Computed values

amorphous InGaZnO4, Zn atom (neighbours O at 1.94, 1.96 and 2.07 Å; H at 1.62 Å; nearest metal Ga at 2.85 Å; 1.62 Å from the defect) at interstitial H (charge -1; as H on metal; nearest metals Zn at 1.6 Å, Ga at 1.8 Å, Ga at 2.7 Å, In at 3.1 Å and Ga at 3.3 Å)
functional: HSE06 ΔSCF on r2SCAN geometries
remark: not checked against measurements; a learned potential made the glass; usually not the lowest form at this charge; without the cell's charged background, about 0.2 eV higher per unit of positive charge
core-level Zn 2p binding-energy shift (relative to its element's mean in the defect-free film): 0.19 eV